DFT results

Calculations on As$_{3}$I$_{2}$NaO$_{4}$ [#38] (P = 8 GPa) with HSE06 yield a volume per atom of 15 A^3/atom.
With DD-r2SCANH, we obtain for C$_{20}$H$_{8}$S$_{2}$ [#14] (P = 1.5 GPa) a theoretical direct gap E$_{g}$,dir of 2.875 eV.
With r2SCAN+rVV10+SOC, we obtain for Al$_{2}$Ir$_{2}$Mg [#59] an enthalpy of formation of -0.6 eV/atom.
Calculations on Cu$_{2}$IrSc$_{4}$Zn [#166] with PET-OMAD-S (machine-learned potential) yield a Voigt–Reuss–Hill shear modulus of 45.56 GPa, a VRH-averaged elastic modulus E of 119.0 GPa, a c$_{11}$ of 174.1 GPa, a c$_{12}$ of 72.50 GPa, a c$_{13}$ of 57.77 GPa and a c$_{33}$ of 194.1 GPa.